Calculated properties

## δ-AuSn, Ge_Sn, 1 in 16
LAK results
remark: doubtful
N(E) within ~0.4 eV of EF: 0.282 states/eV per atom